formula	space group	system	functional	remark	isotropic hyperfine coupling constant of ¹⁷⁷Hf [MHz]	¹⁷⁷Hf dipolar HFC A_dip (A∥ = A_iso + 2A_dip) [MHz]
monoclinic HfO2	P21/c	N on O's site next to interstitial Cu, charge -1, spin 1/2, on the O site with 4 Hf at a mean 2.20 Å, about C1 symmetry, nucleus: Hf with 7 O at 2.09 to 2.24 Å and 1 Cu at 2.72 Å, 2.72 Å from the atom with the most spin	r²SCAN on HSE06 geometries	hardly checked against measurements for such a metal; this charge is never the stable one; the orbital term is left out, and may be large; the isotropic part lacks core polarization	-7.11	3.20